Simulation summary

Si (Fd-3m), relaxed (111)[11-2] shear, constant hydrostatic P = 4 GPa, stress and strain measured from the pressurized state; DFT (r2SCAN); interatomic distance of the Si-Si neighbours stretched most by the load at 0% strain in shear: 2.326 Å; interatomic distance of the Si-Si neighbours stretched most by the load at 1.4% strain in shear: 2.329 Å; interatomic distance of the Si-Si neighbours stretched most by the load at 3.5% strain in shear: 2.334 Å; interatomic distance of the Si-Si neighbours stretched most by the load at 7% strain in shear: 2.341 Å; interatomic distance of the Si-Si neighbours stretched most by the load at 10.5% strain in shear: 2.348 Å; interatomic distance of the Si-Si neighbours stretched most by the load at 14% strain in shear: 2.352 Å
CoSi2 (Fm-3m), fluorite-type structure, in tension along [210], other stresses relaxed; DFT (r2SCAN); spacing of the Si-Si neighbours stretched most by the load at 0% strain in tension: 2.656 Å; spacing of the Si-Si neighbours stretched most by the load at 1% strain in tension: 2.682 Å; spacing of the Si-Si neighbours stretched most by the load at 2.5% strain in tension: 2.722 Å; spacing of the Si-Si neighbours stretched most by the load at 5% strain in tension: 2.793 Å; spacing of the Si-Si neighbours stretched most by the load at 7.5% strain in tension: 2.867 Å; spacing of the Si-Si neighbours stretched most by the load at 10% strain in tension: 2.943 Å